compound, system, functional, remark, result
"bond-breaking step MoI2* → MoI* + I* on nitrogen-precovered molybdenum (110), 10.7 N nm⁻²", simulation cell of 1.12 nm² in the surface plane, rev-vdW-DF2, "the layer has a lower arrangement that the search missed; the barrier may be too high, as the path starts above the reactants' lowest state; the layer rearranges into a higher form than its reference, and a lower one may exist", Mo-I distance in the transition state (breaking bond) 3.89 Å; magnitude of the transition state's imaginary frequency (rigid slab) 23 cm-1; net Bader charge on the adsorbate in the transition state 0.58 e; zero-point correction to the forward barrier -0.01 eV
MoO2I(ads) → MoO2(ads) + I(ads) on Si-terminated Mo3Si(110), -, rev-vdW-DF2, the saddle is mainly another motion than the bond's breaking, Mo-I distance in the transition state (breaking bond) 3.05 Å; magnitude of the transition state's imaginary frequency (rigid slab) 79 cm-1; net Bader charge on the adsorbate in the transition state -1.87 e; zero-point correction to the forward barrier -0.02 eV
transfer of one iodine atom from adsorbed Mo(NH2)I2 to the Mo/N-terminated β-Mo2N(001) surface to leave adsorbed Mo(NH2)I, -, rev-vdW-DF2, the program warned about an electronic state, Mo-I distance in the transition state (breaking bond) 4.16 Å; magnitude of the transition state's imaginary frequency (rigid slab) 32 cm-1; net Bader charge on the adsorbate in the transition state -0.69 e; zero-point correction to the forward barrier -0.01 eV
surface reaction MoOI4(a) → MoOI3(a) + I(a) on the Si termination of hexagonal MoSi2(10-11), -, rev-vdW-DF2, the saddle has no imaginary mode on a rigid slab; the saddle is mainly another motion than the bond's breaking; further bonds break past the saddle, Mo-I distance in the transition state (breaking bond) 2.94 Å; net Bader charge on the adsorbate in the transition state -1.98 e; zero-point correction to the forward barrier -0.01 eV